First-principles data

When S for Si in plane 1 (site 3, with 6 Ti and 2 Si as neighbours) at a contact of amorphous Ti0.50Si0.50 on Si, sample 11 is calculated with a tunnelling model on r2SCAN (VASP, relaxed), the log10 of the contact resistivity in Ω cm² is -9.10.

When the B-on-Si defect in atomic layer 5 (site 1, next to 4 Si atoms) of the Si/amorphous Ti₀.₅₀Si₀.₅₀ junction, sample 3 is calculated with a tunnelling model on r2SCAN (VASP, relaxed), the log10 of the contact resistivity in Ω cm² is -9.31.

We ran a tunnelling model on r2SCAN (VASP, relaxed, k points: 4) on the B-on-Si defect in atomic layer 3 (site 1, next to 4 Si atoms) of the Si/amorphous Ni₀.₅₀Si₀.₅₀ junction, sample 1 and found that its log10 of the contact resistivity in Ω cm² is -9.34.

When Al for Si in plane 5 (site 1, with 2 Ge and 2 Si as neighbours) at a contact of amorphous Ti0.50(Si,Ge)0.50 on Si0.5Ge0.5, sample 2 is calculated with a tunnelling model on HSE06 + SOC, the log10 of the contact resistivity in Ω cm² is -9.33.